formula, symmetry, functional, volume [Å³ per atom]
Ba4SrAu2O8, I4/mmm, MACE-MPA-0 (machine-learned potential), 18